| Formula | Symmetry | Case | Method | Remark | Surface formation energy [J m-2] |
|---|---|---|---|---|---|
| Ti4N | Cmmm | (130) surface | r2SCAN | - | 2.11 |
| BaCu2S2(105) surface | I41/amd | - | r2SCAN | - | 0.44 |
| Pt2Mo-type VNi2 | Immm | (110) surface, no spin | r2SCAN | - | 2.52 |
| In5P3S3 | Cm | (001) surface | r2SCAN+rVV10 | may be polar | 0.80 |
| HfCuSiAs(112) surface | P4/nmm | - | r2SCAN | - | 1.41 |
| Co6GaGe | P4/mmm | (112) surface | r2SCAN | - | 1.81 |
| Pm2YSi2(111) surface | P4/mbm | - | r2SCAN | - | 1.26 |
| Cd4OS3 | Pmn21 | (100) surface | r2SCAN | - | 0.49 |
| ordered Ga0.5Al0.5N(10-10) surface | P3m1 | - | r2SCAN+rVV10 | - | 2.33 |
| pyrochlore La2Hf2O7(331) surface | Fd-3m | - | r2SCAN | may be polar | 1.42 |
| η2-CuAl(31-2) surface | - | - | r2SCAN | - | 1.43 |
| Y8CN3(01-12) surface | R-3m | - | r2SCAN | - | 1.01 |